rhombohedral Sn₂TeBr₂ (space group R3̄m) by HSE06 → theoretical electronic band gap 1.60 eV